Task: estimate the DD-RSH-CAM result for tetracyanoethylene (P2_1/c, No. 14) (+0.8% (010) biaxial strain).
Answer: computed min. direct gap 4.569 eV

Task: estimate the DFT-PBEsol result for niobium molybdenum oxide (Nb2MoO8) (Cmm2, No. 35).
Answer: computed min. direct gap 1.707 eV

Task: estimate the GW (G₀W₀@r2SCAN) result for AlHgInSe2Te2 (C2, No. 5).
Answer: computed min. direct gap 1.867 eV

Task: estimate the DFT-HSE06 result for C10H8Br2F2Sb2Pt (P-1, No. 2).
Answer: computed min. direct gap 0.663 eV